DFT results

ωB97X-D3(BJ) predicts that gaseous InClBr2 (name: dibromochloroindium) has a harmonic frequency ω_1 (of 6 modes, lowest first) of 64 1/cm, a harmonic frequency ω_2 (of 6 modes, lowest first) of 82 1/cm, a harmonic frequency ω_3 (of 6 modes, lowest first) of 90 1/cm, a harmonic frequency ω_4 (of 6 modes, lowest first) of 249 1/cm, a harmonic frequency ω_5 (of 6 modes, lowest first) of 307 1/cm and a harmonic frequency ω_6 (of 6 modes, lowest first) of 398 1/cm. r²SCAN gives silver at the Σ5 (310)[001] symmetric tilt grain boundary in bcc molybdenum (substituting on the most open Mo site, one solute atom per 0.78 nm²) (remark: this method missed its lab check) a segregation energy from substitutional solution in bulk molybdenum (negative when the solute is bound) of -0.73 eV. r2SCAN-D4//ωB97X-D3(BJ) predicts that the reactant complex of the gas-phase protolysis Rh(CH2CHCHCH2)Cp + HCOOH → Rh(CH2CHCHCH2)(HCOO) + CpH (singlet) (remark: not checked against measurements) has a relative enthalpy at 298 K (vs. separated reactants) of -36.5 kJ mol⁻¹. GGA-PBEsol predicts that the band of the N-C stretch of CH2 bonded to C and N (mixed with the N-C stretch of CH3 bonded to N; skeletal bend at Si bonded to four N; the highest in wavenumber of 3 such; one mode per cell) at the reacting site after the step Hf(NEtMe)4 → Hf(NEtMe)3* + NEtMe* on bare β-Si3N4(0001) (1.5 nm² cell) (remark: not checked against measurements; the product may have lower forms) has an absolute IR intensity A per cell (E-field perpendicular to the surface) of 0.8 km/mol. rev-vdW-DF2//r2SCAN+rVV10 gives the reaction Hf* + 4 F* + 3 Hacac(g) → HfF(acac)3(g) + 3 HF(g) at the added Hf atom (originally bonded to 6 F) on HfF4(100) with an extra HfF4 formula unit (1.52 nm² cell) (remark: r2SCAN+rVV10 missed its lab check on which materials etch) an overall reaction energy, normalised to the number of atoms removed of 1.40 eV. rev-vdW-DF2//r2SCAN+rVV10 predicts that the reaction O-[C4H12NSi]* + Ta(NMe2)5 → O-Ta(NMe2)4* + [C4H12NSi]NMe2 (Ta(NMe2)5 = pentakis(dimethylamido)tantalum) at a full inhibitor layer of bis(dimethylamino)dimethylsilane (bound by SiMe2(NMe2)2 + H* → SiC4H12N* + C2H7N; 2.1 per nm²), less one molecule per cell, on amorphous SiO2 with 4.1×10¹⁴ OH/cm² (1.45 nm² cell) (remark: not checked against measurements; from a constrained structure, not a true saddle; one patch of a glass that a learned potential made; the reference layer relaxed to a lower form; the slab has a lower form) has an apparent activation energy relative to the separated reactants of 1.13 eV and a ΔE‡ (from the adsorbed state) of 1.92 eV. r²SCAN gives rock salt ZnO (stress-free) (remark: the same calculation in r2SCAN+rVV10 missed its lab check) a total energy relative to the wurtzite structure of 205.9 meV per formula unit. HSE06 ΔSCF on r2SCAN+rVV10 geometries gives a Si atom (bonded to N and 3 C) of intact adsorbed SiMe3(NMe2) on monoclinic HfO2(-111) hydroxylated to 2.3 bridged and 2.3 terminal OH groups/nm² (coverage 0.76 per nm²) (remark: its lab check passed, but had no case like this) a Si 2p3/2 core ionization energy (relative to the vacuum level of the surface with no adsorbate, calibrated using one experimental peak) of 105.95 eV.